Calculated properties

When EtOH adsorbed on bare amorphous HfO2 (coverage 0.84 per nm², reacted: split into C2H5O (on Hf) and H (on O), 1 O-H bond opened) is calculated with RPBE-D3//r2SCAN+rVV10 (remark: not checked against measurements; one small patch, and a learned potential made the glass; other products may be lower), the reactive adsorption energy from the gas (negative if exothermic) is -1.70 eV.